Calculated properties

Within PBEsol, As2Ga5InN4 [Cm, No. 8] is found to have an a of 13.00 Å, a cell parameter along the b axis of 3.497 Å, a c-axis length of 8.351 Å, a crystallographic density Dx of 6.084 g/cm3, a ⟨dNN⟩ of 2.054 Å and a conventional unit-cell parameter β of 105.8 °.
Within PBEsol, BaO6Zr3 [R32, No. 155] (pressure: 15 GPa) is found to have an a of 5.867 Å, a c-axis length of 12.58 Å, a crystallographic density Dx of 6.733 g/cm3, a ⟨dNN⟩ of 2.087 Å, a shortest O–neighbor distance in the first coordination shell of 2.011 Å and a longest O–neighbour distance in the first coordination sphere of 2.200 Å.
ZrNi6Ge6 [P6/mmm] was studied in PBE, where its a equals 5.111 Å and its c-axis length equals 7.828 Å.
NiAs-type CrTe was studied in PBEsol, where its a equals 4.029 Å, its c-axis length equals 5.905 Å, its crystallographic density Dx equals 7.186 g/cm3, its ⟨dNN⟩ equals 2.755 Å, its shortest Cr–neighbor distance in the first coordination shell equals 2.755 Å and its longest Cr–neighbour distance in the first coordination sphere equals 2.953 Å. When it is measured, a = 3.98, c = 6.21 Å (NiAs type (B8)).
Within r2SCAN, HfO8Ti2W [Cm, No. 8] (+4.5% strain applied along the [010] axis) is found to have an a of 12.08 Å, a cell parameter along the b axis of 4.110 Å, a c-axis length of 6.583 Å, a crystallographic density Dx of 6.196 g/cm3, a ⟨dNN⟩ of 1.911 Å and a shortest O–neighbor distance in the first coordination shell of 1.759 Å.
B2CGePb [Ima2, No. 46] (pressure: 6 GPa) was studied in PBEsol, where its a equals 8.205 Å, its cell parameter along the b axis equals 6.392 Å, its c-axis length equals 5.533 Å, its crystallographic density Dx equals 7.175 g/cm3, its ⟨dNN⟩ equals 1.860 Å and its shortest Ge–neighbor distance in the first coordination shell equals 1.971 Å.
Within PBE+D3(BJ), CdS3Sn [R-3, No. 148] is found to have an a of 6.565 Å, a c-axis length of 17.63 Å, a crystallographic density Dx of 4.955 g/cm3 and a ⟨dNN⟩ of 2.535 Å.
Within PBEsol, AsIn2P [P-4m2, No. 115] is found to have an a of 4.223 Å, a c-axis length of 5.969 Å, a crystallographic density Dx of 5.233 g/cm3, a ⟨dNN⟩ of 2.572 Å, a shortest In–neighbor distance in the first coordination shell of 2.558 Å and a longest In–neighbour distance in the first coordination sphere of 2.615 Å.
ScPb2TaS6 [Fm-3m] was studied in PBE, where its a equals 9.807 Å, its crystallographic density Dx equals 5.863 g/cm3 and its ⟨dNN⟩ equals 2.631 Å.
CdF4Zn [Cmmm, No. 65] was studied in LDA, where its a equals 6.857 Å, its cell parameter along the b axis equals 6.889 Å, its c-axis length equals 3.261 Å, its crystallographic density Dx equals 5.472 g/cm3 and its ⟨dNN⟩ equals 2.031 Å.
Within PBE, CdFe5O8 [F-43m, No. 216] (pressure: 3 GPa) is found to have an a of 8.574 Å, a crystallographic density Dx of 5.477 g/cm3, a ⟨dNN⟩ of 1.987 Å, a shortest Cd–neighbor distance in the first coordination shell of 2.102 Å, a longest Cd–neighbour distance in the first coordination sphere of 2.102 Å and a volume strain εV of -1.827 %.
Within PBE, MoNTa [R3m, No. 160] is found to have an a of 2.964 Å, a c-axis length of 15.18 Å, a crystallographic density Dx of 12.54 g/cm3 and a ⟨dNN⟩ of 2.158 Å.
Within r2SCAN+D3(BJ), Mo3S8V [Imm2, No. 44] is found to have an a of 3.169 Å, a cell parameter along the b axis of 24.26 Å, a c-axis length of 5.498 Å, a crystallographic density Dx of 4.677 g/cm3, a ⟨dNN⟩ of 2.376 Å and a shortest V–neighbor distance in the first coordination shell of 2.338 Å.
Within PBE+D3(BJ), Sb6SeTe8 [Cm, No. 8] is found to have an a of 22.05 Å, a cell parameter along the b axis of 4.244 Å, a c-axis length of 10.21 Å, a crystallographic density Dx of 6.551 g/cm3, a ⟨dNN⟩ of 2.988 Å and a conventional unit-cell parameter β of 103.8 °.
Ge2Sc2Te5 [P-3m1, No. 164] (ε_biax = -1% in the (0001) plane) was studied in rev-vdW-DF2, where its a equals 4.129 Å, its c-axis length equals 17.18 Å, its crystallographic density Dx equals 5.717 g/cm3, its ⟨dNN⟩ equals 2.906 Å, its shortest Ge–neighbor distance in the first coordination shell equals 2.951 Å and its longest Ge–neighbour distance in the first coordination sphere equals 2.979 Å.
CoZnO2 [P3m1] was studied in PBEsol, where its a equals 3.187 Å, its c-axis length equals 15.65 Å, its crystallographic density Dx equals 5.657 g/cm3, its ⟨dNN⟩ equals 1.947 Å and its minimum distance from Co to any other atom equals 1.922 Å.
Ca3PSb [Pmm2, No. 25] was studied in PBEsol, where its a equals 4.562 Å, its cell parameter along the b axis equals 5.254 Å, its c-axis length equals 7.021 Å, its crystallographic density Dx equals 2.693 g/cm3 and its ⟨dNN⟩ equals 2.901 Å.
Pb3HfNb2O9 [Cmmm] (-1.2% biaxial strain in the (001) plane) was studied in r2SCAN, where its a equals 5.717 Å, its cell parameter along the b axis equals 17.05 Å, its c-axis length equals 4.109 Å, its crystallographic density Dx equals 9.367 g/cm3, its ⟨dNN⟩ equals 2.178 Å and its shortest Hf–neighbor distance in the first coordination shell equals 2.044 Å.
Within PBE, AlBa2O6V [P4/mmm, No. 123] is found to have an a of 3.931 Å, a c-axis length of 8.056 Å, a crystallographic density Dx of 5.982 g/cm3 and a ⟨dNN⟩ of 2.097 Å.
Within PBE, InGa3O6 [Cm] (+1.5% biaxial strain in the (001) plane) is found to have an a of 13.00 Å, a cell parameter along the b axis of 3.225 Å, a c-axis length of 5.963 Å, a crystallographic density Dx of 5.730 g/cm3, a ⟨dNN⟩ of 1.916 Å and a shortest Ga–neighbor distance in the first coordination shell of 1.844 Å.
Within PBEsol, AlGa2N5Sc2 [I-4m2, No. 119] is found to have an a of 3.260 Å, a c-axis length of 23.12 Å, a crystallographic density Dx of 4.410 g/cm3 and a ⟨dNN⟩ of 1.976 Å.
C2Ge3Si3Sn2 [R3m, No. 160] (ε_biax = +2.4% in the (0001) plane) was studied in PBEsol, where its a equals 3.830 Å, its c-axis length equals 46.61 Å, its crystallographic density Dx equals 4.741 g/cm3, its ⟨dNN⟩ equals 2.219 Å, its shortest Sn–neighbor distance in the first coordination shell equals 2.176 Å and its longest Sn–neighbour distance in the first coordination sphere equals 2.313 Å.
Within r2SCAN, MoN3Ti2 [Immm, No. 71] (pressure: 8 GPa) is found to have an a of 2.958 Å, a cell parameter along the b axis of 4.232 Å, a c-axis length of 9.079 Å, a crystallographic density Dx of 6.829 g/cm3, a ⟨dNN⟩ of 2.085 Å and a shortest Ti–neighbor distance in the first coordination shell of 2.063 Å.
Within PBE, Al2In2N5Y [Cm, No. 8] (+1% strain applied along the [010] axis) is found to have an a of 11.40 Å, a cell parameter along the b axis of 3.432 Å, a c-axis length of 8.406 Å, a crystallographic density Dx of 5.221 g/cm3, a ⟨dNN⟩ of 1.999 Å and a shortest Al–neighbor distance in the first coordination shell of 1.897 Å.
As2BaNi2 [C2/m, No. 12] (ε_biax = -2% in the (001) plane) was studied in PBE, where its a equals 12.20 Å, its cell parameter along the b axis equals 4.086 Å, its c-axis length equals 4.241 Å, its crystallographic density Dx equals 6.714 g/cm3, its ⟨dNN⟩ equals 2.556 Å and its shortest Ba–neighbor distance in the first coordination shell equals 3.406 Å.
Within PBEsol, AlInN3Sc [P3m1, No. 156] (ε_biax = +1% in the (0001) plane) is found to have an a of 3.153 Å, a c-axis length of 7.577 Å, a crystallographic density Dx of 5.823 g/cm3, a ⟨dNN⟩ of 2.183 Å, a shortest Sc–neighbor distance in the first coordination shell of 2.215 Å and a longest Sc–neighbour distance in the first coordination sphere of 2.228 Å.
Within PBE+D3(BJ), Ag4ClI3 [P3m1] is found to have an a of 4.401 Å, a c-axis length of 13.99 Å, a crystallographic density Dx of 5.997 g/cm3, a ⟨dNN⟩ of 2.782 Å, a shortest Cl–neighbor distance in the first coordination shell of 2.630 Å and a longest Cl–neighbour distance in the first coordination sphere of 2.700 Å.
Within r2SCAN, GeSi3Ti4 [Fmmm, No. 69] is found to have an a of 7.290 Å, a cell parameter along the b axis of 7.585 Å, a c-axis length of 8.594 Å, a crystallographic density Dx of 4.869 g/cm3 and a ⟨dNN⟩ of 2.630 Å.
Within PBE, MnZn3 [P63/mmc] is found to have an a of 5.469 Å, a c-axis length of 4.327 Å, a crystallographic density Dx of 7.440 g/cm3, a ⟨dNN⟩ of 2.670 Å and a minimum distance from Zn to any other atom of 2.670 Å. Experiment gives it a = 2.75 Å (ε', Ni3Sn type, hcp subcell, metastable quenched phase).
Within PBE, Al3In3Zr2 [P-4m2, No. 115] is found to have an a of 4.303 Å, a c-axis length of 8.636 Å, a crystallographic density Dx of 6.311 g/cm3 and a ⟨dNN⟩ of 3.012 Å.
Within PBEsol, beta-N4Si3 (ε_biax = -2.4% in the (0001) plane) is found to have an a of 7.442 Å, a c-axis length of 2.945 Å, a crystallographic density Dx of 3.299 g/cm3, a ⟨dNN⟩ of 1.709 Å, a shortest N–neighbor distance in the first coordination shell of 1.704 Å and a longest N–neighbour distance in the first coordination sphere of 1.729 Å. Experiment gives unstrained N4Si3 (β, P63/m) a = 7.608, c = 2.911 Å and a density of 3.187 g/cm³ (X-ray density).
AlO3Y [R-3, No. 148] (pressure: 4.5 GPa) was studied in PBEsol, where its a equals 5.170 Å, its c-axis length equals 14.16 Å, its crystallographic density Dx equals 4.982 g/cm3, its ⟨dNN⟩ equals 1.951 Å and its average distance from the Y site to its 6 nearest neighbors equals 2.256 Å. Experiment gives AlO3Y (perovskite, Pnma) at ambient pressure a density of 5.35 g/cm³ (from unit-cell volume).